{"compound": "S4Se2Sn3", "system": "2D slab", "method": "DFT (r2SCAN)", "lattice constant a [Å]": 3.729, "lattice parameter b [Å]": 19.33, "distance between the outermost atomic planes [Å]": 3.244}
{"compound": "Mg3La4Sc", "space_group": "P4/mmm", "system": "(110) surface, 13.7 Å film", "method": "r2SCAN+D3(BJ)-ATM", "surface formation energy [J m-2]": 0.98}
{"compound": "InGaBi2", "space_group": "I-42d", "system": "(110) surface, 6.9 Å film", "method": "DFT (LDA)", "E_vac − E_CBM [eV]": 4.29}
{"compound": "BW2", "space_group": "I4/mcm", "system": "fluorine dopant on a boron site, 1 in 8", "method": "DFT (r2SCAN)", "lattice constant a [Å]": 5.566, "unit cell dimension c [Å]": 4.813, "doped-site bond distance d_avg, averaged over the 10 nearest neighbours [Å]": 2.458, "change in average atomic volume [%]": 1.307}
{"compound": "AtBaH", "space_group": "P4/nmm", "system": "(100) surface plane, 7.1 Å film", "method": "PET-MAD-S 1.6 (machine-learned potential)", "surface formation energy [J m-2]": 0.37}
{"compound": "TaW6", "space_group": "I4/mmm", "system": "(100) surface plane, 7.9 Å film", "method": "DFT (r2SCAN)", "E_vac − E_F [eV]": 4.15}
{"compound": "AsMgPSi", "system": "(010) slab, about 8 Å thick ({110} on the underlying tetragonal axes)", "method": "DFT (PBEsol)", "lattice constant a [Å]": 6.556, "lattice parameter b [Å]": 6.653, "avg. NN distance r_NN [Å]": 2.339, "distance between the outermost atomic planes [Å]": 7.069}
{"compound": "PdTl6", "space_group": "P4/mmm", "method": "DFT (r2SCAN)", "remark": "doubtful: the k-mesh, or the interpolation on it, may be too coarse", "lattice constant a [Å]": 4.753, "unit cell dimension c [Å]": 8.650}